compound  symmetry  functional  remark  result
Sr6AuSn2  P21/c  r²SCAN  -  mean atomic volume 41 Å^3/atom
Mg3Pt12Sb  P4/mmm  r²SCAN  -  theoretical bandgap 0.0 eV
Ba8PdSn2  C2/m  r²SCAN  -  μ0M 0.020 T; spin polarization P at the Fermi energy 10 %
Sc2AuC  P63/mmc  r²SCAN  -  ρ × λ (worst axis) 70.7 ×10⁻¹⁶ Ω m²
NaGaS3  P21  r²SCAN  -  average electron effective mass 0.58 m_e
YAgSn2  P4/mmm  r²SCAN  -  mean atomic volume 23 Å^3/atom
Ti3AlC4  Pm-3m  r²SCAN  -  C11 479 GPa; C12 129 GPa; C44 143 GPa
cobalt dititanate (CoTi2O5)  C2/c  r²SCAN+U  -  formation enthalpy -2.8 eV/atom
V14MoRh  P4/mmm  r²SCAN  -  DOS at EF 1.29 per eV per atom
Y5Rh4Sn  P4/mmm  r²SCAN  -  bulk modulus B 97 GPa
HfHCl3  Ima2  r²SCAN+SOC  -  valence-band spin splitting 3 meV; conduction-band spin splitting Δc 2 meV
AgTeO3  P21/c  HSE  -  theoretical minimum vertical gap between the valence and conduction bands 3.39 eV; theoretical band gap with SOC 3.31 eV; theoretical min. direct gap (incl. SOC) 3.36 eV
SrAg2  P6/mmm  r²SCAN  -  luminous transmittance of a 10 nm thick film 39 %; spectral width of the hyperbolic regime 0.00 eV; avg. Im ε_inter for λ from 800 to 2500 nm 17
Ti2AlSn  P4/mmm  r²SCAN  -  formation enthalpy -0.4 eV/atom
Ni2ZnIn  Fm-3m  r²SCAN  metallic, and in good metals electrons carry most of the heat  Pugh's ratio B/G 4.59; longitudinal speed of sound 4.59 km s⁻¹; shear wave velocity 1.88 km s⁻¹; average sound speed v_avg 2.13 km s⁻¹; θ_Debye 267 K; minimum lattice thermal conductivity κ_min 0.82 W/mK
L12 triiron aluminide  Pm-3m  r²SCAN  -  DOS at EF 0.38 per eV per atom
TlBiOSe  P4/nmm  r²SCAN+rVV10  -  convex hull distance ΔE_hull 24 meV/atom; atomisation energy per atom 3.44 eV/atom; calculated density 9.32 g/cc; formation energy E_f calculated with spin–orbit coupling (SOC) -0.696 eV/atom
ScMgSn2  I4/mmm  r²SCAN  -  reflectance at 450 nm 68 %; reflectance at 550 nm 63 %; reflectance at 633 nm 63 %; reflectance at 650 nm 62 %
Li2PuTiF8  I-4  r²SCAN+U  -  Pu 6d orbital occupancy per atom 0.9; centre of gravity of the occupied Pu 6d states with respect to the top of the valence band -6.58 eV; Pu 5f orbital occupancy per atom 5.2; centre of gravity of the occupied Pu 5f states with respect to the top of the valence band -0.69 eV; Ti 3d orbital occupancy per atom 1.9; centre of gravity of the occupied Ti 3d states with respect to the top of the valence band -3.84 eV
C10H12CuN8O  P-1  r²SCAN+rVV10 shifted to the HSE06 gap  -  energy at which direct absorption first reaches 1 per micrometre 3.23 eV; theoretical excess of the optical onset over the energy gap 0.01 eV; energy at which direct absorption first reaches 10 per micrometre 4.07 eV; coefficient of direct absorption for 589 nm light 0.00 per μm; ideal solar cell efficiency η (thickness L = 0.5 μm, direct absorption) 1.2 %
Ba2NiPtO6  P-3m1  r²SCAN+U  -  Vzz at the Ba nucleus 15.5 ×10²¹ V/m²; Ba-site field-gradient asymmetry parameter 0.00; absolute value of the nuclear quadrupole coupling constant of barium 88.4 MHz; highest Ba NQR frequency 44.2 MHz; Vzz at the Ni nucleus 4.04 ×10²¹ V/m²; Ni-site field-gradient asymmetry parameter 0.00
BaCaBi3  Pnna  r²SCAN+rVV10  -  distance between nearest bismuth atoms 3.24 Å; shortest Ca–Bi bond length 3.27 Å; shortest Ba–Bi bond length 3.54 Å
BiCuTeO6  Pc  r²SCAN  -  magnetic moment per atom 0.0 μ_B/atom
TbPtP  P-6m2  r²SCAN  -  average atomic basin volume of terbium from Bader analysis 15.8 Å^3; average atomic basin volume of platinum from Bader analysis 22.7 Å^3; average atomic basin volume of phosphorus from Bader analysis 18.7 Å^3